r2SCAN+rVV10 with HSE06 band edges gives the cubic MgSc$_{2}$S$_{4}$ (100)/tetragonal Si$_{3}$Ge (110) [diamond structure (100)] heterojunction, lattice match 2 a hole barrier from MgSc$_{2}$S$_{4}$ into Si$_{3}$Ge of -1.37 eV and an electron barrier from Si$_{3}$Ge into MgSc$_{2}$S$_{4}$ of 0.409 eV.
r2SCAN+rVV10 with HSE06 band edges predicts that the orthorhombic SrCaGe (001)/hexagonal CdSe (10$\bar{1}$0) heterojunction has a hole barrier from SrCaGe into CdSe of 1.62 eV and an electron barrier from CdSe into SrCaGe of 1.02 eV.